First-principles data

rev-vdW-DF2 run on CH3CHOH on CO-precovered Mo(110) (10.7 CO/nm²), A = 1.12 nm² (remark: includes a transfer of charge that depends on the cell, and is probably overstated) finished: net QTAIM charge on the adsorbate = 0.84 e, adsorbate-induced work function change = -1.69 eV, top harmonic vibrational frequency of the adsorbed species = 3080 cm⁻¹
rev-vdW-DF2 run on CF2C(O)O adsorbed on Ir(100) finished: net QTAIM charge on the adsorbate = -0.82 e, ΔΦ (after minus before adsorption) at one adsorbate per 1.19 nm² = 0.12 eV, top harmonic vibrational frequency of the adsorbed species = 1372 cm⁻¹